{"formula": "NaCl-type MgTe", "case": "(001) surface, 14.9 Å thick", "xc": "DFT (LDA)", "remark": "doubtful: it includes the strain energy of another functional's geometry", "E_surf [J m⁻²]": 0.43}
{"formula": "Cu", "sg": "Fm3̄m, No. 225", "case": "(311) surface, 8.5 Å thick", "xc": "PET-MAD-S 1.6 (machine-learned potential)", "E_surf [J m⁻²]": 1.86, "measured": "Cu (Fm-3m): mean surface energy = 1.67 J/m² (near melting point)"}
{"formula": "TiZrSiGe", "sg": "P2₁/m, No. 11", "case": "(010) surface, 7.4 Å thick", "xc": "DFT-PBE", "remark": "doubtful: it includes the strain energy of another functional's geometry", "E_surf [J m⁻²]": 1.61}
{"formula": "epsilon-Ti2N", "sg": "P42/mnm", "case": "(100) surface, 12.4 Å film", "xc": "optB86b-vdW", "remark": "doubtful: it includes the strain energy of another functional's geometry", "E_surf [J m⁻²]": 3.12}
{"formula": "InAg₂", "sg": "R3m, No. 160", "case": "(112̄0) surface, 7.6 Å thick", "xc": "DFT-r2SCAN", "remark": "doubtful: it includes the strain energy of another functional's geometry", "E_surf [J m⁻²]": 0.60}
{"formula": "MgGeO₃", "sg": "C2/m, No. 12", "case": "(100) surface, 12.4 Å thick", "xc": "DFT-PBE", "remark": "doubtful: it includes the strain energy of another functional's geometry", "E_surf [J m⁻²]": 0.21}
{"formula": "rock-salt CdS", "sg": "Fm3̄m, No. 225", "case": "(001) surface, 13.6 Å thick", "xc": "vdW-DF2", "E_surf [J m⁻²]": 0.44}
{"formula": "Al₃PAsSb", "sg": "Cm, No. 8", "case": "(010) surface, 8.2 Å thick", "xc": "DFT-r2SCAN", "remark": "doubtful: it includes the strain energy of another functional's geometry", "E_surf [J m⁻²]": 0.78}
{"formula": "SnSiO₄", "sg": "P2₁2₁2, No. 18", "case": "(010) surface, 7.4 Å thick", "xc": "r2SCAN+rVV10", "remark": "doubtful: it includes the strain energy of another functional's geometry", "E_surf [J m⁻²]": 1.45}
{"formula": "KSbS₂", "sg": "C2/c, No. 15", "case": "(001) surface, 14.6 Å thick", "xc": "DFT-r2SCAN", "E_surf [J m⁻²]": 0.17}
{"formula": "tetragonal HfH₂", "case": "(100) surface, 8.7 Å thick", "xc": "LDA (VWN)", "remark": "doubtful: it includes the strain energy of another functional's geometry", "E_surf [J m⁻²]": 2.26}
{"formula": "rhombohedral Sb", "case": "(0001) surface, 3.7 Å thick", "xc": "DFT-PBEsol", "E_surf [J m⁻²]": 0.26}
{"formula": "Pt₂GeSi", "sg": "Pmn2₁, No. 31", "case": "(100) surface, 3.6 Å thick", "xc": "revPBE", "remark": "doubtful: it includes the strain energy of another functional's geometry", "E_surf [J m⁻²]": 0.73}
{"formula": "wurtzite AlAs", "sg": "P63mc", "case": "(10-10) surface, 13.9 Å film", "xc": "DFT-PBEsol", "E_surf [J m⁻²]": 0.71}
{"formula": "Ti", "sg": "P6/mmm, No. 191", "case": "(112̄0) surface, 4.6 Å thick", "xc": "EAM (force field)", "E_surf [J m⁻²]": 1.12, "measured": "Ti (P63/mmc): mean surface energy = 1.7 J/m²"}
{"formula": "AuCu3-type Pd₃La", "case": "(111) surface, 4.8 Å thick", "xc": "SevenNet-0 (machine-learned potential)", "E_surf [J m⁻²]": 0.94}
{"formula": "Cr₂Nb₂CN", "sg": "P4mm, No. 99", "case": "(110) surface, 8.6 Å thick", "xc": "PET-OMat-S (machine-learned potential)", "E_surf [J m⁻²]": 1.56}
{"formula": "PdTe₂", "sg": "P3̄m1, No. 164", "case": "(112̄0) surface, 8.1 Å thick", "xc": "DFT-PBE", "E_surf [J m⁻²]": 0.57}
{"formula": "CoTiSi", "sg": "Pnma, No. 62", "case": "(100) surface, 9.2 Å thick", "xc": "DFT-PBE", "E_surf [J m⁻²]": 2.65}
{"formula": "KCrS2", "sg": "R-3m", "case": "(11-20) surface, 5.4 Å film", "xc": "DFT-PBEsol", "E_surf [J m⁻²]": 0.60}
{"formula": "AlGaInAs₃", "sg": "Imm2, No. 44", "case": "(010) surface, 4.1 Å thick", "xc": "DFT (LDA)", "remark": "doubtful: it includes the strain energy of another functional's geometry", "E_surf [J m⁻²]": 0.65}
{"formula": "zinc-blende BP", "sg": "F-43m", "case": "(110) surface, 20.8 Å film", "xc": "DFT-PBE", "remark": "doubtful: it includes the strain energy of another functional's geometry", "E_surf [J m⁻²]": 1.98}
{"formula": "TaAg3", "sg": "Pm-3m", "case": "(111) surface, 9.6 Å film", "xc": "EAM (force field)", "E_surf [J m⁻²]": 0.78}
{"formula": "rock-salt CdSe", "case": "(110) surface, 4.0 Å thick", "xc": "RPBE", "remark": "doubtful: it includes the strain energy of another functional's geometry", "E_surf [J m⁻²]": 0.23}